DFT results

* orthorhombic CuYBaSe3 (space group Cmcm), gap: HSE06, wavelength: 589, thickness: 500: an independent-particle absorption spectrum (r²SCAN+rVV10, shifted to HSE06's gap) calculated optical absorption edge minus bandgap 0.72 eV, polarization anisotropy of the absorption onset 0.44 eV, α(589 nm) 0.00 per μm, theoretical maximum solar cell efficiency for a film 500 nm thick 9.1 %, index of refraction at 589 nm 2.76, optical anisotropy Δn (589 nm) 0.089